(10-14)-oriented Ba6Ga5N surface (space group #167) | r2SCAN (remark: on (10−14), with the saddle 0.01 eV below the gas) | r2SCAN activation energy for NH3 dissociation from the gas phase: 0.00 eV
(310)-oriented ScZr4N4 surface (space group #87) | r2SCAN (remark: on (310), with the saddle 0.12 eV below the gas) | r2SCAN activation energy for NH3 dissociation from the gas phase: 0.00 eV
(102)-oriented CdIn2GeAs4 surface (space group #82) | r2SCAN (remark: on the first side of (102), with the saddle 0.19 eV below the gas) | r2SCAN activation energy for NH3 dissociation from the gas phase: 0.00 eV
(131)-oriented Y3SnSe2 surface (space group #12) | r2SCAN (remark: on (131), N next to Y, H to Sn and Y) | r2SCAN activation energy for NH3 dissociation from the gas phase: 0.16 eV | activation barrier E_a for NH3(ads) dissociation calculated with the r2SCAN functional: 1.22 eV | r2SCAN saddle-point energy for NH3 dissociation: 0.163 eV | r2SCAN energy of NH3 fragments coadsorbed on neighboring sites: -0.45 eV
(31-1)-oriented Sc2Ta2C3 surface (space group #12) | r2SCAN (remark: on (31−1), with the saddle 0.26 eV below the gas) | r2SCAN activation energy for NH3 dissociation from the gas phase: 0.00 eV
(110)-oriented LiCuMnO4 surface (space group #74) | r2SCAN (remark: on (110), with the saddle 0.47 eV below the gas) | r2SCAN activation energy for NH3 dissociation from the gas phase: 0.00 eV
(110)-oriented LaZn3In surface (space group #107) | r2SCAN (remark: on (110), N next to La and Zn, H to In and La) | r2SCAN activation energy for NH3 dissociation from the gas phase: 0.35 eV | activation barrier E_a for NH3(ads) dissociation calculated with the r2SCAN functional: 1.30 eV | r2SCAN saddle-point energy for NH3 dissociation: 0.352 eV | r2SCAN energy of NH3 fragments coadsorbed on neighboring sites: -0.84 eV
(111)-oriented Y3Al surface (space group #221) | r2SCAN (remark: on (111), with the saddle 0.21 eV below the gas) | r2SCAN activation energy for NH3 dissociation from the gas phase: 0.00 eV
Ti3NbIn2 (space group Cmmm), (100) surface | r2SCAN (remark: on (100), with the saddle 0.57 eV below the gas) | r2SCAN activation energy for NH3 dissociation from the gas phase: 0.00 eV
(001)-oriented Ho4Ni3Zn surface (space group #25) | r2SCAN (remark: on the first side of (001), with the saddle 0.25 eV below the gas) | r2SCAN activation energy for NH3 dissociation from the gas phase: 0.00 eV
(001)-oriented TiTa2Nb2 surface (space group #139) | r2SCAN (remark: on the Ti side of (001), with the saddle 0.29 eV below the gas) | r2SCAN activation energy for NH3 dissociation from the gas phase: 0.00 eV
(111)-oriented ScCoC2 surface (space group #129) | r2SCAN (remark: on (111), with the saddle 0.17 eV below the gas) | r2SCAN activation energy for NH3 dissociation from the gas phase: 0.00 eV
Y4ZrN5 (space group C2/m), (31-2) surface | r2SCAN (remark: on (31−2), with the saddle 0.29 eV below the gas) | r2SCAN activation energy for NH3 dissociation from the gas phase: 0.00 eV
(100)-oriented SrCu3Ga2 surface (space group #63) | r2SCAN (remark: on the SrCu side of (100), with the saddle 0.12 eV below the gas) | r2SCAN activation energy for NH3 dissociation from the gas phase: 0.00 eV
(100)-oriented cubic SrVO3 surface (space group #221) | r2SCAN (remark: on the VO2 side of (100), with the saddle 0.34 eV below the gas) | r2SCAN activation energy for NH3 dissociation from the gas phase: 0.00 eV
(001)-oriented Er5GeS4 surface (space group #87) | r2SCAN (remark: on (001), N next to Er, H to Er and Ge) | r2SCAN activation energy for NH3 dissociation from the gas phase: 0.16 eV | activation barrier E_a for NH3(ads) dissociation calculated with the r2SCAN functional: 1.12 eV | r2SCAN saddle-point energy for NH3 dissociation: 0.16 eV | r2SCAN energy of NH3 fragments coadsorbed on neighboring sites: -0.35 eV